amorphous In-Ga-Zn oxide (In:Ga:Zn = 1:1:2), In atom (with a share of the trapped electrons; neighbours O at 2.13, 2.13 and 2.26 Å; nearest metal Zn at 2.71 Å; 2.75 Å from the defect) at interstitial H (charge -1; as a hydroxyl; nearest metals In at 2.5 Å, In at 2.6 Å, In at 2.8 Å, Zn at 2.8 Å and Ga at 3.0 Å) by r2SCAN meta-GGA (remark: not checked against measurements; a learned potential made the glass; metals trap two of the electrons, and in HSE06 such forms are almost never as stable as charge +1; includes a lasting rearrangement of the glass; without the cell's charged background, about 0.2 eV higher per unit of positive charge; with the core hole its sign may differ) => initial-state In 1s binding-energy shift (relative to its element's mean in the defect-free film) 0.04 eV, initial-state In 1s binding-energy shift (relative to the same atom without the defect) 0.15 eV
a-InGaZnO₄ (low density, 5.24 g/cc), O atom (bonded to 1 In, 1 Ga and 2 Zn; 3.43 Å from the defect) at an O vacancy holding one H (charge -1; as H on metal; the missing O was bonded to 1 Ga and 2 Zn; nearest metals Zn at 1.3 Å, Zn at 1.6 Å, Ga at 1.7 Å, In at 3.1 Å and Zn at 3.5 Å) by r2SCAN meta-GGA (remark: not checked against measurements; a learned potential made the glass; metals trap two of the electrons, and in HSE06 such forms are almost never as stable as charge +1; without the cell's charged background, about 0.2 eV higher per unit of positive charge; with the core hole its sign may differ) => initial-state O 1s binding-energy shift (relative to its element's mean in the defect-free film) 0.14 eV, initial-state O 1s binding-energy shift (relative to the same atom without the defect) 0.12 eV
diamond cubic Si (Fd3̄m), Caᵢ, charge +1, spin 1/2, about C3v symmetry, nucleus: Si with 4 Si at 2.31 to 2.51 Å and 1 Ca at 2.55 Å, 2.55 Å from the atom with the most spin by PBEsol on HSE06 geometries (remark: probably depends on the cell's size; the isotropic part lacks core polarization) => isotropic ²⁹Si hyperfine coupling a -98.1 MHz, axial ²⁹Si hyperfine coupling b (A∥ = a + 2b) -1.27 MHz
amorphous Si₃N₄ surface with 4.3 NH₂ nm⁻² and 4.3 NH nm⁻², reaction [C5HF6O2]* + Hf(NMe2)4 → NMe2* + [C5HF6O2]Hf(NMe2)3 (Hf(NMe2)4 = tetrakis(dimethylamido)hafnium) at a full inhibitor layer of hexafluoroacetylacetone (enol) (bound by Hhfac + NH2* → C5HO2F6* + NH3; 1.7 per nm²), surface cell area 1.16 nm², p = 10 Pa by transition-state theory on r2SCAN+rVV10 (remark: not checked against measurements; its edge-sharing tetrahedra may be unusually reactive; one patch of a glass that a learned potential made; the slab has a lower form; with estimated vibrations) => log10 of the prefactor of the reaction from the adsorbed state in s⁻¹ (250 °C) 8.6, log10 of the rate constant of the reaction from the adsorbed state in s⁻¹ (250 °C) -10.5